With DFT (LDA), we obtain for a 2D sheet of lead tin iodide PbSnI₆ (ε_biax = +1.2% in plane) an electron affinity χ of 5.5 eV.

Calculations on a 2D sheet of calcium chloride CaCl₂ (ε_biax = +2.4% in plane) with DFT (r2SCAN) yield an electron affinity χ of 2.0 eV.

Calculations on a sheet of Sn3S4Se2 with DFT-PBEsol (remark: doubtful) yield an electron affinity χ of 5.1 eV.

Calculations on a sheet of GeS with DFT-PBE (remark: doubtful: it relaxed to a cell whose proportions differ from the given one's by over 8%) yield an electron affinity χ of 3.3 eV.

With DFT-PBE, we obtain for a 2D sheet of lead zinc selenide PbZnSe₂ (ε_biax = +1.5% in plane) (remark: doubtful) an electron affinity χ of 5.2 eV.

Calculations on a sheet of Ge2SSe (+2.4% biaxial strain in its plane) with DFT-PBE yield an electron affinity χ of 3.5 eV.

Calculations on a 2D sheet of CrAgP₂Se₆ (uniaxially strained in-plane by +3.6%, normal to a shortest lattice vector, remaining dimensions unchanged) with DFT (LDA) yield an electron affinity χ of 4.8 eV.

Calculations on a 2D sheet of lead oxide PbO (in-plane uniaxial ε = -2.4%, ⊥ shortest lattice translation) with HSE03 yield an electron affinity χ of 1.8 eV.

Calculations on a 2D sheet of molybdenum sulfide MoS₂ (ε_biax = -2.4% in plane) with WC yield an electron affinity χ of 4.1 eV.

Calculations on a 2D sheet of lead tin chloride PbSnCl₄ (uniaxial strain of +2% parallel to the shortest primitive vector) with DFT-PBE yield an electron affinity χ of 4.4 eV.

With HSE06@PBE, we obtain for a 2D sheet of HgPSe₂S an electron affinity χ of 4.0 eV.

With LAK, we obtain for a 2D sheet of tungsten telluride WTe₂ an electron affinity χ of 3.6 eV.

Calculations on a sheet of Sb2SeTe2 (+2.25% biaxial strain in its plane) with DFT (LDA) (remark: doubtful) yield an electron affinity χ of 5.1 eV.

With DFT-PBE, we obtain for a sheet of PbSe an electron affinity χ of 3.2 eV.

Calculations on a sheet of ZnO (+0.75% biaxial strain in its plane) with PBE+D4+U yield an electron affinity χ of 3.2 eV.

Calculations on a 2D sheet of BiSb₃S₆ (ε_biax = -0.8% in plane) with DFT (LDA) yield an electron affinity χ of 5.3 eV.